Relaxed structures from a DFT study of the reaction O-H* + Ni(EtCp)2 → O-Ni(EtCp)* + EtCpH (first ligand exchange) on α-cristobalite SiO2(101) with 4.9 single silanols per nm²

They can include metastable forms and reference structures, such as a clean host or a free molecule. Learned potentials proposed many of the starting structures, and made any amorphous part.

A molecule (C14H18Ni, net moment 2 μB), relaxed in r2SCAN+rVV10:
33
C14H18Ni
Ni -0.156 -0.517 -0.845
C 0.084 -1.802 0.875
C -1.156 -1.107 0.988
C -1.541 -0.18 2.099
C -2.615 0.833 1.719
C -1.951 -1.487 -0.131
C -1.21 -2.41 -0.92
C 0.049 -2.606 -0.296
H 0.911 -1.721 1.566
H -0.646 0.344 2.45
H -1.892 -0.773 2.952
H -2.825 1.507 2.55
H -2.298 1.43 0.862
H -3.55 0.338 1.453
H -2.941 -1.122 -0.356
H -1.539 -2.861 -1.844
H 0.848 -3.233 -0.661
C 0.338 1.593 -0.847
C 1.529 0.841 -1.064
C 2.763 0.833 -0.217
C 2.541 1.311 1.212
C 1.344 0.103 -2.268
C 0.057 0.402 -2.792
C -0.567 1.322 -1.911
H 0.147 2.245 -0.008
H 3.18 -0.179 -0.209
H 3.524 1.463 -0.692
H 1.779 0.707 1.71
H 2.21 2.35 1.235
H 3.461 1.245 1.793
H 2.062 -0.58 -2.698
H -0.378 -0.017 -3.686
H -1.561 1.729 -2.017

A slab (C14H34NiO64Si32, net moment 2 μB), relaxed in r2SCAN+rVV10 with the first 40 atoms held:
145
Lattice="12.8567 0 0 -2.0524 12.6918 0 0 0 27.5" pbc="T T F"
H 7.08 2.814 6
H 3.353 5.987 6
H -0.375 9.16 6
H 8.755 12.333 6
H 1.73 0.184 6.474
H 10.859 3.357 6.474
H 7.132 6.53 6.474
H 3.405 9.703 6.474
O 5.86 1.102 7.332
O 2.133 4.275 7.332
O 11.262 7.448 7.332
O 7.535 10.621 7.332
Si 6.589 2.542 7.355
Si 2.862 5.715 7.355
Si -0.866 8.888 7.355
Si 8.264 12.061 7.355
Si 2.254 0.295 7.843
O 9.267 0.518 7.773
Si 11.383 3.467 7.843
O 5.539 3.691 7.773
Si 7.656 6.64 7.843
O 1.812 6.864 7.773
Si 3.929 9.813 7.843
O 10.941 10.037 7.773
O 0 2.816 7.898
O 9.129 5.989 7.898
O 5.402 9.162 7.898
O 1.675 12.335 7.898
Si 5.232 0.017 8.345
O 2.383 1.84 8.29
Si 1.505 3.19 8.345
O 11.512 5.013 8.29
Si 10.634 6.363 8.345
O 7.785 8.186 8.29
Si 6.907 9.536 8.345
O 4.058 11.358 8.29
O 7.806 2.577 8.414
O 4.078 5.75 8.414
O 0.351 8.923 8.414
O 9.481 12.096 8.414
Si 1.651 8.066 8.849
Si 10.783 11.24 8.849
Si 9.104 1.72 8.857
O 10.408 2.673 8.864
Si 5.373 4.892 8.852
O 6.681 5.842 8.865
O 2.953 9.021 8.864
O -0.774 12.197 8.862
O 5.26 0.667 9.818
O 1.529 3.832 9.822
O 10.657 6.968 9.843
O 6.935 10.153 9.837
O 5.13 4.334 10.347
O 1.452 7.492 10.344
O 10.618 10.661 10.347
O 8.906 1.161 10.362
O 0.045 2.192 11.238
O 5.484 8.458 11.231
O 1.747 11.677 11.202
Si 4.585 0.403 11.253
Si 0.853 3.596 11.262
O 9.18 5.343 11.304
Si 10.005 6.738 11.299
Si 6.266 9.877 11.276
O 3.561 1.598 11.601
O -0.149 4.816 11.588
O 9.013 7.972 11.622
O 5.243 11.08 11.617
Si 9.371 1.345 11.905
Si 5.638 4.49 11.875
Si 1.941 7.703 11.871
Si 11.082 10.905 11.878
O 7.105 3.848 12.018
O 10.85 0.742 12.127
O 3.403 7.065 12.099
O 2.076 9.27 12.242
O -0.309 10.289 12.17
O -1.66 12.474 12.231
O 9.467 2.901 12.333
O 5.778 6.046 12.31
O 5.748 0.4 12.377
Si 12.39 1.143 12.368
O 2.016 3.591 12.385
Si 8.62 4.273 12.394
O 11.158 6.731 12.435
Si 4.946 7.431 12.372
O 7.406 9.866 12.424
Si 1.251 10.652 12.361
Si 3.324 2.718 12.75
Si 5.007 12.22 12.745
O 8.334 0.517 12.835
O 4.603 3.703 12.839
Si -0.341 5.907 12.775
O 0.884 6.96 12.836
Si 8.783 9.092 12.773
O 10.009 10.146 12.817
O -0.279 1.811 13.841
O 5.122 8.147 13.826
O 1.521 11.351 13.811
O 8.777 4.869 13.893
H 8.612 5.803 14.052
H 2.44 11.329 14.12
H 0.63 1.89 14.161
O 2.965 1.992 14.162
O -0.42 5.182 14.218
O 8.568 8.364 14.21
O 4.624 11.51 14.163
H 3.309 1.104 14.309
H 12.056 4.299 14.257
H 5.946 7.993 14.299
H -1.211 8.709 14.271
H 4.989 10.635 14.337
H -0.769 11.304 14.729
H 9.328 8.364 14.82
H 2.226 8.815 14.836
C 11.402 8.728 15.323
H 10.505 11.682 15.372
C -1.357 11.309 15.648
H 1.649 6.354 15.736
H 11.14 6.562 15.819
C 2.062 8.542 15.867
C 11.128 7.591 16.144
C -1.492 9.901 16.138
H 1.395 0.584 16.231
C 1.769 7.239 16.343
C -0.72 12.268 16.645
Ni 0.098 8.538 16.785
H 2.245 10.493 16.935
H 0.289 11.941 16.903
C 2.062 9.43 16.979
C 10.94 8.058 17.471
C 11.092 9.472 17.468
H -1.297 12.332 17.569
C 1.589 7.324 17.751
C 1.772 8.678 18.156
H 10.743 7.444 18.336
H 11.004 10.113 18.332
H 1.335 6.506 18.409
H 0.437 10.894 19.221
H 2.158 11.277 19.208
C 1.717 9.18 19.565
C 1.395 10.664 19.69
H 2.681 8.979 20.049
H 0.979 8.592 20.119
H 1.346 10.964 20.738

A slab (C14H34NiO64Si32, net moment 2 μB), relaxed in r2SCAN+rVV10 with the first 40 atoms held:
145
Lattice="12.8567 0 0 -2.0524 12.6918 0 0 0 27.5" pbc="T T F"
H 7.08 2.814 6
H 3.353 5.987 6
H -0.375 9.16 6
H 8.755 12.333 6
H 1.73 0.184 6.474
H 10.859 3.357 6.474
H 7.132 6.53 6.474
H 3.405 9.703 6.474
O 5.86 1.102 7.332
O 2.133 4.275 7.332
O 11.262 7.448 7.332
O 7.535 10.621 7.332
Si 6.589 2.542 7.355
Si 2.862 5.715 7.355
Si -0.866 8.888 7.355
Si 8.264 12.061 7.355
Si 2.254 0.295 7.843
O 9.267 0.518 7.773
Si 11.383 3.467 7.843
O 5.539 3.691 7.773
Si 7.656 6.64 7.843
O 1.812 6.864 7.773
Si 3.929 9.813 7.843
O 10.941 10.037 7.773
O 0 2.816 7.898
O 9.129 5.989 7.898
O 5.402 9.162 7.898
O 1.675 12.335 7.898
Si 5.232 0.017 8.345
O 2.383 1.84 8.29
Si 1.505 3.19 8.345
O 11.512 5.013 8.29
Si 10.634 6.363 8.345
O 7.785 8.186 8.29
Si 6.907 9.536 8.345
O 4.058 11.358 8.29
O 7.806 2.577 8.414
O 4.078 5.75 8.414
O 0.351 8.923 8.414
O 9.481 12.096 8.414
Si 5.373 4.891 8.85
Si 10.783 11.241 8.849
Si 9.104 1.719 8.853
O 10.406 2.674 8.864
O 6.681 5.841 8.866
Si 1.653 8.065 8.852
O 2.953 9.023 8.863
O -0.774 12.198 8.862
O 5.263 0.667 9.818
O 1.544 3.832 9.819
O 6.93 10.174 9.824
O 10.624 6.964 9.85
O 5.132 4.313 10.338
O 8.906 1.144 10.351
O 1.473 7.494 10.351
O 10.62 10.671 10.35
O 0.033 2.205 11.219
O 5.508 8.466 11.226
O 1.747 11.681 11.202
Si 4.585 0.406 11.251
Si 0.856 3.6 11.253
Si 10.007 6.759 11.332
Si 6.263 9.899 11.263
O 9.184 5.361 11.358
O 3.558 1.602 11.591
O -0.137 4.828 11.567
O 5.219 11.089 11.598
O 9.032 7.997 11.687
Si 9.373 1.331 11.891
Si 5.635 4.484 11.865
Si 1.958 7.708 11.882
Si 11.083 10.923 11.881
O 7.099 3.826 12.026
O 10.855 0.737 12.122
O 3.428 7.096 12.131
O -0.311 10.301 12.175
O -1.642 12.496 12.225
O 9.467 2.889 12.307
O 5.784 6.04 12.272
O 2.071 9.278 12.251
O 5.743 0.411 12.38
Si 12.392 1.154 12.353
O 2.008 3.583 12.387
Si 8.612 4.26 12.394
O 11.193 6.752 12.432
Si 4.982 7.438 12.374
O 7.409 9.935 12.395
Si 1.248 10.66 12.364
Si 3.322 2.715 12.746
Si 5 12.221 12.736
O 8.334 0.513 12.828
O 4.598 3.706 12.837
Si -0.324 5.905 12.768
O 0.91 6.948 12.842
Si 8.766 9.15 12.801
O 10.005 10.191 12.828
O -0.275 1.841 13.822
O 5.211 8.132 13.83
O 1.523 11.367 13.81
O 8.751 4.937 13.862
H 2.44 11.328 14.123
H 0.632 1.865 14.158
O 2.975 1.976 14.156
H -0.627 4.197 14.172
O -0.425 5.14 14.19
H 6.097 8.061 14.21
H -1.217 8.745 14.219
O 4.624 11.512 14.156
H 3.3 1.076 14.275
O 8.442 8.543 14.264
H 5.012 10.65 14.346
H 8.508 4.426 14.636
H 9.187 8.259 14.818
H 2.202 8.736 14.83
H -0.708 11.334 14.823
C 11.38 8.733 15.266
H 10.495 11.665 15.297
H 11.117 6.554 15.692
C -1.395 11.304 15.672
H 1.677 6.336 15.901
C 2.02 8.538 15.874
C 11.09 7.573 16.046
C -1.55 9.882 16.111
H 1.29 0.566 16.373
C 1.752 7.267 16.443
Ni 0.032 8.541 16.758
H 2.111 10.571 16.8
C -0.895 12.246 16.761
C 1.964 9.506 16.913
H 0.064 11.903 17.157
C 10.861 8.001 17.381
C 10.999 9.415 17.422
H -1.598 12.305 17.594
C 1.533 7.452 17.837
C 1.66 8.84 18.137
H 10.652 7.361 18.224
H 10.893 10.03 18.302
H 1.288 6.679 18.55
H 1.141 10.475 19.393
C 1.561 9.469 19.488
H 3.624 10.136 19.603
H 0.861 8.896 20.104
C 2.919 9.545 20.191
H 3.346 8.548 20.313
H 2.829 10.002 21.178

A slab (C14H34NiO64Si32, net moment 2 μB), relaxed in r2SCAN+rVV10 with the first 40 atoms held:
145
Lattice="12.8567 0 0 -2.0524 12.6918 0 0 0 27.5" pbc="T T F"
H 7.08 2.814 6
H 3.353 5.987 6
H -0.375 9.16 6
H 8.755 12.333 6
H 1.73 0.184 6.474
H 10.859 3.357 6.474
H 7.132 6.53 6.474
H 3.405 9.703 6.474
O 5.86 1.102 7.332
O 2.133 4.275 7.332
O 11.262 7.448 7.332
O 7.535 10.621 7.332
Si 6.589 2.542 7.355
Si 2.862 5.715 7.355
Si -0.866 8.888 7.355
Si 8.264 12.061 7.355
Si 2.254 0.295 7.843
O 9.267 0.518 7.773
Si 11.383 3.467 7.843
O 5.539 3.691 7.773
Si 7.656 6.64 7.843
O 1.812 6.864 7.773
Si 3.929 9.813 7.843
O 10.941 10.037 7.773
O 0 2.816 7.898
O 9.129 5.989 7.898
O 5.402 9.162 7.898
O 1.675 12.335 7.898
Si 5.232 0.017 8.345
O 2.383 1.84 8.29
Si 1.505 3.19 8.345
O 11.512 5.013 8.29
Si 10.634 6.363 8.345
O 7.785 8.186 8.29
Si 6.907 9.536 8.345
O 4.058 11.358 8.29
O 7.806 2.577 8.414
O 4.078 5.75 8.414
O 0.351 8.923 8.414
O 9.481 12.096 8.414
Si 10.783 11.242 8.847
Si 9.105 1.718 8.853
O 10.406 2.675 8.863
Si 5.375 4.891 8.853
O 6.68 5.845 8.864
Si 1.651 8.065 8.854
O 2.952 9.021 8.864
O -0.773 12.197 8.862
O 5.253 0.663 9.82
O 1.551 3.843 9.813
O 10.623 6.981 9.842
O 6.921 10.164 9.83
O 8.918 1.13 10.347
O 5.16 4.313 10.346
O 1.457 7.498 10.355
O 10.613 10.681 10.35
O 0.028 2.204 11.183
Si 0.844 3.604 11.234
O 5.456 8.5 11.246
O 1.748 11.682 11.226
Si 4.578 0.413 11.257
O 9.161 5.372 11.321
Si 9.972 6.773 11.306
Si 6.244 9.915 11.271
O -0.158 4.828 11.536
O 3.547 1.61 11.589
O 5.226 11.128 11.599
O 9.001 8.014 11.66
Si 9.378 1.353 11.886
Si 5.634 4.506 11.884
Si 1.924 7.7 11.893
Si 11.072 10.935 11.88
O 10.858 0.76 12.148
O 7.097 3.874 12.103
O 3.393 7.093 12.147
O 9.487 2.921 12.241
O -0.327 10.31 12.18
O -1.651 12.505 12.237
Si 12.399 1.176 12.345
O 5.76 6.069 12.266
O 2.031 9.267 12.278
O 5.737 0.436 12.384
O 1.984 3.595 12.381
Si 8.628 4.281 12.404
O 11.15 6.766 12.421
Si 4.945 7.456 12.386
O 7.389 9.932 12.41
Si 1.232 10.663 12.384
Si 3.306 2.731 12.736
Si -0.379 5.896 12.736
Si 5.002 12.257 12.742
O 8.332 0.553 12.829
O 4.574 3.727 12.831
O 0.873 6.916 12.842
Si 8.755 9.153 12.792
O 9.993 10.195 12.821
O -0.206 1.909 13.785
O 5.167 8.136 13.848
O 1.492 11.368 13.832
O 8.747 4.867 13.908
H 0.702 1.858 14.118
O 2.937 1.999 14.146
H -0.446 4.145 14.134
O -0.648 5.09 14.122
H 9.626 5.059 14.249
H 2.407 11.333 14.15
O 4.625 11.549 14.161
H 3.304 1.121 14.299
H 6.027 8.005 14.265
O 8.482 8.529 14.258
H -1.219 8.789 14.291
H 5.035 10.703 14.374
H 9.246 8.348 14.827
H 2.245 8.81 14.815
H -1.097 11.416 14.884
H 9.251 11.36 15.146
C 11.413 8.727 15.346
H 11.944 0.244 15.622
H 11.345 6.52 15.725
C 2.096 8.674 15.874
C -1.558 11.289 15.867
C 9.883 11.875 15.872
H 1.947 6.459 16.066
C 11.25 7.526 16.103
C -1.562 9.839 16.232
C 1.943 7.431 16.537
H 2.034 10.768 16.647
H -0.933 11.846 16.573
Ni 0.137 8.598 16.795
C 1.988 9.708 16.846
H 9.423 11.757 16.855
C 11.041 7.895 17.458
C 11.072 9.312 17.537
C 1.737 7.697 17.918
C 1.769 9.108 18.12
H 10.908 7.215 18.285
H 10.944 9.899 18.435
H 1.569 6.96 18.689
H 0.263 11.359 18.778
H 1.956 11.854 18.792
C 1.205 11.267 19.323
C 1.624 9.807 19.436
H 2.578 9.748 19.975
H 0.902 9.259 20.05
H 1.074 11.713 20.309

A slab (C14H34NiO64Si32, net moment 2 μB), relaxed in r2SCAN+rVV10 with the first 40 atoms held:
145
Lattice="12.8567 0 0 -2.0524 12.6918 0 0 0 27.5" pbc="T T F"
H 7.08 2.814 6
H 3.353 5.987 6
H -0.375 9.16 6
H 8.755 12.333 6
H 1.73 0.184 6.474
H 10.859 3.357 6.474
H 7.132 6.53 6.474
H 3.405 9.703 6.474
O 5.86 1.102 7.332
O 2.133 4.275 7.332
O 11.262 7.448 7.332
O 7.535 10.621 7.332
Si 6.589 2.542 7.355
Si 2.862 5.715 7.355
Si -0.866 8.888 7.355
Si 8.264 12.061 7.355
Si 2.254 0.294 7.843
O 9.266 0.518 7.774
Si 11.383 3.467 7.843
O 5.539 3.691 7.774
Si 7.656 6.64 7.843
O 1.812 6.864 7.774
Si 3.929 9.813 7.843
O 10.942 10.037 7.774
O 0 2.816 7.898
O 9.129 5.989 7.898
O 5.402 9.162 7.898
O 1.675 12.335 7.898
Si 5.232 0.017 8.345
O 2.383 1.84 8.29
Si 1.505 3.19 8.345
O 11.512 5.013 8.29
Si 10.634 6.363 8.345
O 7.785 8.186 8.29
Si 6.907 9.536 8.345
O 4.058 11.358 8.29
O 7.806 2.577 8.414
O 4.078 5.75 8.414
O 0.351 8.923 8.414
O 9.48 12.096 8.414
Si 5.376 4.896 8.84
Si 1.652 8.064 8.85
Si 9.104 1.719 8.855
O 10.408 2.672 8.866
O 6.683 5.844 8.866
O 2.952 9.023 8.862
Si 10.78 11.237 8.856
O -0.776 12.194 8.863
O 5.237 0.651 9.832
O 1.509 3.809 9.838
O 10.672 6.981 9.834
O 6.956 10.188 9.817
O 5.142 4.328 10.329
O 1.485 7.463 10.338
O 8.893 1.161 10.357
O 10.597 10.653 10.352
O 5.534 8.471 11.188
Si 4.588 0.409 11.289
O 0.079 2.153 11.293
Si 0.865 3.57 11.298
O 9.297 5.289 11.296
Si 10.051 6.722 11.296
Si 6.293 9.899 11.251
O 1.731 11.7 11.27
O 9.006 7.913 11.622
O 5.239 11.071 11.596
O 3.609 1.63 11.673
O -0.137 4.784 11.658
Si 5.694 4.526 11.831
Si 9.385 1.316 11.892
Si 1.991 7.694 11.859
Si 11.082 10.846 11.888
O 7.154 3.859 11.961
O 10.858 0.694 12.079
O 3.466 7.079 12.099
O -0.305 10.226 12.123
O 5.857 6.079 12.243
O 2.111 9.267 12.19
Si 5.012 7.451 12.339
O -1.667 12.41 12.271
O 5.775 0.389 12.395
Si 12.39 1.085 12.389
O 9.485 2.863 12.353
O 2.034 3.568 12.415
Si 8.666 4.256 12.371
O 11.212 6.767 12.416
O 7.446 9.913 12.384
Si 1.239 10.613 12.376
Si 8.768 9.051 12.75
Si 5.025 12.191 12.742
O 8.358 0.482 12.828
Si 3.387 2.781 12.793
O 4.656 3.784 12.819
Si -0.306 5.931 12.801
O 0.957 6.935 12.832
O 10.033 10.053 12.835
O 8.8 5.02 13.804
O 5.24 8.154 13.797
O 12.49 1.718 13.882
O 1.451 11.207 13.871
H 6.328 2.182 13.975
H 6.154 8.131 14.119
O 8.41 8.334 14.171
H 2.368 11.265 14.17
O 4.696 11.465 14.166
H 0.512 1.848 14.255
O 3.134 2.177 14.276
O -0.415 5.302 14.286
H 8.799 7.463 14.315
H 4.981 10.547 14.256
H 11.78 4.621 14.437
H 8.345 4.626 14.563
H 3.891 1.926 14.818
C 6.778 2.628 14.846
H 5.484 4.413 15.231
H 8.498 1.268 15.269
C 7.935 2.153 15.525
C 6.343 3.818 15.501
H 10.896 2.931 15.906
H 4.194 0.083 16.092
H 10.543 4.55 16.539
C 8.23 3.042 16.595
C 7.242 4.069 16.579
Ni 6.209 2.131 16.825
C 10.678 3.501 16.813
C 4.652 0.585 16.933
H 3.32 2.35 17.244
H 7.174 4.884 17.286
H 4.366 11.993 17.38
C 9.418 2.955 17.496
H 11.546 3.434 17.471
C 5.814 0.161 17.626
C 4.182 1.777 17.554
H 9.587 1.913 17.784
H 4.572 4.782 18.092
H 9.225 3.512 18.417
C 5.048 2.095 18.639
C 6.058 1.087 18.677
H 3.099 4.147 18.822
C 4.134 4.426 19.027
H 6.873 1.045 19.385
C 4.924 3.248 19.585
H 4.118 5.254 19.735
H 5.928 3.576 19.874
H 4.448 2.9 20.509

A slab (C7H24NiO64Si32, net moment 2 μB), relaxed in r2SCAN+rVV10 with the first 40 atoms held:
128
Lattice="12.8567 0 0 -2.0524 12.6918 0 0 0 27.5" pbc="T T F"
H 7.08 2.814 6
H 3.353 5.987 6
H -0.375 9.16 6
H 8.755 12.333 6
H 1.73 0.184 6.474
H 10.859 3.357 6.474
H 7.132 6.53 6.474
H 3.405 9.703 6.474
O 5.86 1.102 7.332
O 2.133 4.275 7.332
O 11.262 7.448 7.332
O 7.535 10.621 7.332
Si 6.589 2.542 7.355
Si 2.862 5.715 7.355
Si -0.866 8.888 7.355
Si 8.264 12.061 7.355
Si 2.254 0.295 7.843
O 9.267 0.518 7.773
Si 11.383 3.467 7.843
O 5.539 3.691 7.773
Si 7.656 6.64 7.843
O 1.812 6.864 7.773
Si 3.929 9.813 7.843
O 10.941 10.037 7.773
O 0 2.816 7.898
O 9.129 5.989 7.898
O 5.402 9.162 7.898
O 1.675 12.335 7.898
Si 5.232 0.017 8.345
O 2.383 1.84 8.29
Si 1.505 3.19 8.345
O 11.512 5.013 8.29
Si 10.634 6.363 8.345
O 7.785 8.186 8.29
Si 6.907 9.536 8.345
O 4.058 11.358 8.29
O 7.806 2.577 8.414
O 4.078 5.75 8.414
O 0.351 8.923 8.414
O 9.481 12.096 8.414
Si 9.105 1.72 8.853
O 10.407 2.676 8.864
Si 5.376 4.889 8.854
O 6.679 5.847 8.865
Si 1.652 8.068 8.857
O 2.957 9.018 8.862
Si 10.78 11.238 8.852
O -0.777 12.195 8.862
O 5.277 0.682 9.805
O 1.518 3.819 9.832
O 10.65 6.998 9.827
O 6.908 10.168 9.832
O 5.177 4.305 10.348
O 10.574 10.665 10.348
O 8.918 1.15 10.356
O 1.471 7.524 10.37
O 1.717 11.691 11.126
Si 4.544 0.414 11.211
O 9.159 5.355 11.239
O 0.01 2.2 11.255
Si 0.841 3.592 11.275
Si 9.961 6.764 11.261
O 5.455 8.518 11.277
Si 6.238 9.935 11.276
O 3.525 1.631 11.504
O -0.141 4.833 11.603
O 8.95 7.982 11.584
O 5.221 11.146 11.614
Si 9.367 1.371 11.897
Si 5.616 4.506 11.894
Si 1.906 7.776 11.914
Si 11.06 10.885 11.879
O -0.326 10.291 12.119
O 10.83 0.763 12.185
O 7.099 3.927 12.158
O 3.366 7.153 12.215
O -1.703 12.456 12.246
O 5.702 0.46 12.348
O 9.475 2.938 12.271
O 5.71 6.073 12.265
O 2.02 9.334 12.298
Si 12.382 1.141 12.391
O 1.988 3.569 12.417
Si 8.644 4.317 12.38
O 11.109 6.778 12.401
Si 4.928 7.475 12.411
O 7.403 9.966 12.402
Si 1.215 10.751 12.377
Si 3.311 2.679 12.721
Si -0.401 5.949 12.749
Si 8.732 9.103 12.734
Si 4.961 12.304 12.713
O 8.297 0.586 12.832
O 4.571 3.696 12.828
O 0.838 6.984 12.846
O 10.001 10.098 12.826
O 1.508 11.563 13.713
O 8.878 5.012 13.839
O -0.217 1.803 13.86
O 5.216 8.119 13.882
H 3.243 0.891 14.053
O 3.016 1.839 14.082
H 0.696 1.748 14.174
H 9.782 4.963 14.177
O -0.73 5.223 14.171
H 6.143 8.102 14.159
O 8.399 8.369 14.155
O 4.595 11.605 14.164
H -0.341 4.356 14.327
H 8.747 7.478 14.28
H 5.194 10.913 14.467
H 0.046 8.816 14.681
Ni 2.626 10.921 15.084
H 2.67 8.059 15.203
H -0.807 11.114 15.277
H 10.811 9.871 15.474
C -0.023 9.147 15.723
C 2.567 8.931 15.832
C -1.088 10.228 15.852
C 1.336 9.564 16.187
H -0.326 8.258 16.289
H 4.684 9.392 16.362
C 3.638 9.645 16.443
H -1.229 10.527 16.892
C 1.665 10.698 16.978
C 3.086 10.75 17.138
H 0.965 11.423 17.362
H 3.635 11.498 17.689

A slab (C7H24NiO64Si32, net moment 2 μB), relaxed in r2SCAN+rVV10 with the first 40 atoms held:
128
Lattice="12.8567 0 0 -2.0524 12.6918 0 0 0 27.5" pbc="T T F"
H 7.08 2.814 6
H 3.353 5.987 6
H -0.375 9.16 6
H 8.755 12.333 6
H 1.73 0.184 6.474
H 10.859 3.357 6.474
H 7.132 6.53 6.474
H 3.405 9.703 6.474
O 5.86 1.102 7.332
O 2.133 4.275 7.332
O 11.262 7.448 7.332
O 7.535 10.621 7.332
Si 6.589 2.542 7.355
Si 2.862 5.715 7.355
Si -0.866 8.888 7.355
Si 8.264 12.061 7.355
Si 2.254 0.295 7.843
O 9.267 0.518 7.773
Si 11.383 3.467 7.843
O 5.539 3.691 7.773
Si 7.656 6.64 7.843
O 1.812 6.864 7.773
Si 3.929 9.813 7.843
O 10.941 10.037 7.773
O 0 2.816 7.898
O 9.129 5.989 7.898
O 5.402 9.162 7.898
O 1.675 12.335 7.898
Si 5.232 0.017 8.345
O 2.383 1.84 8.29
Si 1.505 3.19 8.345
O 11.512 5.013 8.29
Si 10.634 6.363 8.345
O 7.785 8.186 8.29
Si 6.907 9.536 8.345
O 4.058 11.358 8.29
O 7.806 2.577 8.414
O 4.078 5.75 8.414
O 0.351 8.923 8.414
O 9.481 12.096 8.414
Si 9.105 1.719 8.853
O 10.406 2.675 8.864
Si 5.377 4.89 8.855
O 6.679 5.847 8.865
Si 1.652 8.068 8.859
O 2.957 9.018 8.861
Si 10.779 11.238 8.852
O -0.778 12.195 8.863
O 5.283 0.692 9.8
O 1.517 3.816 9.834
O 10.649 6.997 9.827
O 6.91 10.168 9.831
O 10.568 10.662 10.345
O 8.919 1.148 10.357
O 5.177 4.31 10.351
O 1.47 7.53 10.374
O 1.726 11.687 11.092
Si 4.546 0.413 11.202
O 9.158 5.357 11.242
O 0.001 2.207 11.264
Si 0.841 3.594 11.278
Si 9.96 6.765 11.262
O 5.467 8.512 11.281
Si 6.244 9.933 11.277
O 3.522 1.624 11.5
O -0.131 4.842 11.605
O 8.953 7.985 11.586
O 5.222 11.139 11.614
Si 9.364 1.368 11.899
Si 5.615 4.505 11.899
Si 1.907 7.784 11.918
Si 11.06 10.884 11.874
O -0.322 10.295 12.1
O 10.827 0.761 12.192
O 7.098 3.929 12.162
O 3.366 7.159 12.214
O -1.704 12.456 12.236
O 5.703 0.459 12.339
O 9.472 2.936 12.27
O 5.704 6.071 12.281
O 2.028 9.344 12.299
Si 1.219 10.759 12.348
Si 12.38 1.138 12.394
O 1.988 3.563 12.42
Si 8.643 4.316 12.382
O 11.109 6.778 12.401
Si 4.929 7.478 12.416
O 7.411 9.974 12.4
Si 3.311 2.671 12.72
Si 8.737 9.106 12.738
Si 4.958 12.299 12.709
O 8.294 0.581 12.833
O 4.571 3.687 12.828
Si -0.397 5.957 12.75
O 10.011 10.096 12.832
O 0.836 6.997 12.852
O 1.512 11.6 13.668
O 8.882 5.007 13.843
O -0.214 1.786 13.868
O 5.213 8.131 13.885
H 3.242 0.873 14.031
O 3.019 1.824 14.079
H 0.702 1.729 14.177
H 9.789 4.963 14.174
O -0.728 5.229 14.171
H 6.139 8.116 14.166
O 8.391 8.372 14.154
O 4.584 11.593 14.157
H -0.324 4.37 14.336
H 8.749 7.488 14.29
H 5.154 10.865 14.432
H -0.677 11.423 14.97
Ni 2.599 10.967 15.064
H 3.252 8.261 15.694
H 0.655 8.954 15.707
C -1.03 11.268 15.991
C 2.836 9.152 16.139
H -1.37 10.234 16.075
C 1.455 9.517 16.163
H -1.895 11.912 16.159
C 3.57 10.185 16.778
C 1.329 10.782 16.794
H 4.64 10.211 16.922
H 0.333 12.643 16.944
C 0.078 11.579 16.991
C 2.65 11.203 17.157
H 2.897 12.136 17.641
H -0.288 11.409 18.011
